Simulation summary

Crystal & Symmetry & System & Theory & Result \\
\hline
Ba$_2$AuCuAs$_2$ & P$\bar{6}$m2 & at p = 2 GPa & LDA & density of states within about 0.2 eV of the Fermi energy 0.112 states/eV per atom \\
BaIrGa$_6$ & P4/mmm & - & SevenNet-0 (machine-learned potential) & G$_{Hill}$ 16.60 GPa; polycrystalline Young's modulus (Hill) 45.94 GPa; second-order elastic constant C$_{11}$ 93.10 GPa; second-order elastic constant C$_{12}$ 47.29 GPa; second-order elastic constant C$_{13}$ 54.77 GPa; second-order elastic constant C$_{33}$ 94.94 GPa \\
Cu7AuIn & Imm2 & - & r²SCAN & density of states within about 0.2 eV of the Fermi energy 0.283 states/eV per atom \\
MgCd$_2$Te$_3$ & Cm & with the lattice vectors of MgZn$_2$Te$_3$ & PBEsol & mean nearest-neighbor separation 2.665 Å; average of the 4 shortest interatomic distances from the Cd site 2.699 Å \\